Simulation summary

reaction Al(CH3CH(CH2)CH3)(Cp)* → Al(CH3CH(CH2)CH3)* + (Cp)* on Al/Cu-terminated θ-CuAl2(101); harmonic transition-state theory on r²SCAN+rVV10//rev-vdW-DF2 (remark: the same calculation in rev-vdW-DF2 missed its lab check on barriers); 200 °C forward rate constant, log10(k/s⁻¹): 9.2; 300 °C forward rate constant, log10(k/s⁻¹): 9.8; 400 °C forward rate constant, log10(k/s⁻¹): 10.2; log10 of the reverse rate coefficient in s⁻¹ per surface site at 300 °C, for unit coverages of the reacting species: 7.8
elementary step Ta(CH3)3Cl2(ads) + H(ads) → Ta(CH3)2Cl2(ads) + CH4(ads) on Si-terminated TaSi2(10-12) at a precoverage of 13.8 H nm⁻², 1.53 nm² cell; r²SCAN+rVV10//rev-vdW-DF2 (remark: the same calculation in rev-vdW-DF2 missed its lab check on clean surfaces' barriers; the surface itself rearranges; the layer rearranges into a higher form than its reference, and a lower one may exist; it binds differently on the clean surface); change in transition-state energy from the clean surface, with both energies relative to the gas: 1.21 eV